- interstitial H near the interface of amorphous La2O3 on amorphous SiO2, 2.8 Å into the amorphous La2O3 from interface 1, bonded to 1 La + 1 O at charge +1, bonded to 4 La at charge -1, Fermi level at the VBM of amorphous La2O3, against H2 molecules: HSE06 hybrid DFT (remark: one site in one model; the H stays a proton, with its electrons on the stack's own atoms; not checked against measurements) formation energy (charge 0) 0.97 eV
- CF3C(O)CCO(ads) on Rh(100): optB88-vdW//rev-vdW-DF2 (remark: the same calculation in rev-vdW-DF2 missed its lab check) formation energy (against H2O(g), CH4(g), HF(g) and H2(g)) 6.15 eV
- SiH3SiH2 adsorbed on Ir(111) precovered with 7.8 Cl per nm², 1.03 nm² cell: RPBE//rev-vdW-DF2 (remark: the same calculation in rev-vdW-DF2 missed its lab check on clean surfaces; a bond is so stretched that an adsorbate may be little more than its pieces; the search may have missed a lower arrangement of the layer) formation energy (against SiH4(g) and H2(g)) -0.52 eV
- O vacancy near the interface of nitrided SiO2 on 4H-SiC(11-20), 4.6 Å into the amorphous SiO2 from interface 1, at a site bonded to 2 Si, Fermi level at the VBM of 4H-SiC, against O2 molecules: HSE06 hybrid DFT (remark: one site in one model; not checked against measurements) formation energy (charge +2) 5.31 eV, formation energy (charge +1) 6.52 eV, formation energy (charge 0) 5.29 eV
- cyclo[C(CH2CH3)CH2CH2CHCH] adsorbed on Al-terminated NiAl(100): r2SCAN+rVV10//rev-vdW-DF2 (remark: the same calculation in rev-vdW-DF2 missed its lab check) formation energy (against CH4(g) and H2(g)) 5.04 eV
- Hf(NH2)(HF)F3 adsorbed on Hf/N-terminated HfN(100): RPBE//rev-vdW-DF2 (remark: the same calculation in rev-vdW-DF2 missed its lab check; some starts fell apart, so it may be short-lived) formation energy (against Hf(s), HF(g), NH3(g) and H2(g)) -7.72 eV
- Cu(CF3C(O)CC(CF3)O)(vtms) adsorbed on Al/Cu-terminated θ-CuAl2(101), vtms: vinyltrimethylsilane, SiC5H12: RPBE//rev-vdW-DF2 (remark: the same calculation in rev-vdW-DF2 missed its lab check; a bond is so stretched that an adsorbate may be little more than its pieces) formation energy (against Cu(s), CH4(g), SiH4(g), H2O(g), HF(g) and H2(g)) 15.56 eV
- adsorbed SiCH2CHCH2 on Ni–Si-terminated NiSi(010) (lattice constants ordered b < a < c): optB88-vdW//rev-vdW-DF2 (remark: the same calculation in rev-vdW-DF2 missed its lab check) formation energy (against CH4(g), SiH4(g) and H2(g)) 1.31 eV